Computed values

Calculations on the reaction Ru(chd)(CO)3* → Ru(chd)(CO)2* + CO* on Ru(0001) precovered with 7.5 CO per nm² (1.59 nm² cell, chd: 1,3-cyclohexadiene) with rev-vdW-DF2 (remark: this method missed its lab check on clean surfaces' barriers) yield a forward barrier E_a,fwd, referenced to the adsorbed reactant of 0.21 eV, a transition-state energy relative to the gas-phase reactant of -3.18 eV and a difference in gas-referenced transition-state energy between the covered and clean surfaces (covered − clean) of 0.35 eV. Calculations on vacancy-mediated molybdenum diffusion in intermetallic Ru₂Al₃ [I4/mmm, No. 139] (at an Al lattice site with a paired Al vacancy, rich limits bounded by the pure elements or by spontaneously forming vacancies, no competing compounds included) with PBEsol on r2SCAN geometries (remark: the same calculation in r2SCAN missed its lab check; diffusion in real samples may be far faster) yield an activation energy for diffusion including vacancy formation in the ruthenium-rich limit of 2.84 eV and an activation energy for diffusion including vacancy formation in the aluminum-rich limit of 3.96 eV. Calculations on a defect pair of boron substituting for magnesium and titanium substituting for magnesium in MgO (magnesium oxide) [Fm3̄m, No. 225] (charge 0, spin 3/2, about C1 symmetry, nucleus: Mg with 6 O at 2.02 to 2.12 Å and 1 B at 2.53 Å, 4.26 Å from the atom with the most spin) with r2SCAN on HSE06 geometries (remark: a state with opposed spins is lower; the ground state is unsure) yield a ²⁵Mg quadrupolar coupling constant C_Q of -3.71 MHz and a N↑ − N↓ in the atom's Voronoi cell of 0.006 electrons. With HSE06, we obtain for a defect pair of fluorine substituting for oxygen and strontium substituting for hafnium in ferroelectric orthorhombic HfO₂ (most stable geometry for each charge state) (remark: not checked against measurements) an ε(-/3-) − E_v of 5.75 eV, a pressure coefficient of ε(-1/-3) − E_V of 9 meV/GPa and a d[E_C − ε(-1/-3)]/dP of -1 meV/GPa. With transition-state theory with Eckart tunneling on PW6B95-D3(BJ)//ωB97X-D3(BJ), we obtain for the gas-phase addition Mo((CH3)3CN)2Cl2 + BCl3 → Mo(BCl2NC(CH3)3)((CH3)3CN)Cl3 (remark: not checked against measurements; may be far slower at low pressure) a log10(k_∞/cm³ molecule⁻¹ s⁻¹) at 100 °C of -17.8, a log10(k_∞/cm³ molecule⁻¹ s⁻¹) at 200 °C of -17.5, a log10(k_∞/cm³ molecule⁻¹ s⁻¹) at 300 °C of -17.2 and a log10(k_∞/cm³ molecule⁻¹ s⁻¹) at 400 °C of -17.0. With HSE06-D3(BJ)//r2SCAN+rVV10, we obtain for the reaction O-ZrCl(OH)2* + H2O → O-Zr(OH)3* + HCl (co-reactant's ligand exchange; following O-H* + ZrCl4 → O-ZrCl3* + HCl and then O-ZrCl3* + H2O → O-ZrCl2(OH)* + HCl and then O-ZrCl2(OH)* + H2O → O-ZrCl(OH)2* + HCl; the grafted Zr is bonded to one O and one OH of the surface) on α-cristobalite SiO2(101) with 4.9 single silanols per nm² (1.63 nm² cell) (remark: r2SCAN+rVV10 missed its lab check on barriers; the saddle may be that of another motion) a ΔE‡ relative to the adsorbed reactants of 0.83 eV, a transition state energy E_TS referenced to the non-interacting reactants of 0.15 eV, a reverse barrier from the adsorbed products of 0.09 eV and an effective barrier with desorption included (largest climb from any state to a later one along the reaction path) of 1.11 eV. With r2SCAN molecular dynamics, we obtain for the recoil ejection of I from the surface of hydrogen-terminated silicon (100)-(2×1) with singly capped dimer atoms and 5.1 × 10¹⁴ cm⁻² of iodine in place of hydrogen (single recoil event of 4.136 eV, outermost I knocked outward at 0° to the surface normal, 1 I-Si bond to the substrate, 1.18 nm² supercell at 0 K) an elevation of I relative to its starting height at an elapsed time of 22.79 fs of 0.55 angstrom, an elevation of I relative to its starting height at an elapsed time of 44.79 fs of 1.01 angstrom, an elevation of I relative to its starting height at an elapsed time of 73.39 fs of 1.51 angstrom, an elevation of I relative to its starting height at an elapsed time of 112.99 fs of 2.01 angstrom and an elevation of I relative to its starting height at an elapsed time of 165.79 fs of 2.52 angstrom. With ωB97M-V//r2SCAN+rVV10, we obtain for the reaction ZrH* + F* + H2(g) → ZrH2* + HF(g) at a top Zr atom (originally bonded to 6 F) on ZrF₄ (amorphous) (in-plane supercell area: 1.39 nm2) (remark: not checked against measurements; one site of one small amorphous model) a ΔE_uptake of the ligand of 2.05 eV.